At the r2SCAN level, a freestanding sheet of Zr4Se4TeS3 (remark: doubtful: it includes the strain energy of another functional's geometry) shows a mixing energy relative to isostructural ZrSeTe and ZrSeS sheets of 1.543 meV atom⁻¹. According to HSEsol, a freestanding sheet of Zr2Se2TeS (remark: doubtful: it includes the strain energy of another functional's geometry) has a mixing energy relative to isostructural ZrSeTe and ZrSeS sheets of 2.316 meV atom⁻¹. According to r2SCAN, a freestanding sheet of Zr4Se4Te3S (remark: doubtful: it includes the strain energy of another functional's geometry) has a mixing energy relative to isostructural ZrSeTe and ZrSeS sheets of 3.998 meV atom⁻¹.